CmAs, (001) film, about 12 Å thick, with Sn for the outermost Cm / r²SCAN / computed electronic band gap 0.00 eV
Cu$_3$NiO$_6$ (Cmmm, orthorhombic), N$_\text{O}$ defect (4-fold site), 1 of 18 replaced / HSE12s / total magnetic moment per cell 10 μB / largest local spin magnetic moment μ$_{spin}$ 1.447 μB